Calculated properties

According to hybrid DFT (HSE06), cubic ordered K0.25Na1.75Se (P-43m) (remark: doubtful: it includes the strain energy of another functional's geometry) has an energy of mixing from Na2Se and K2Se in the Fm-3m structure of 23.56 meV/atom.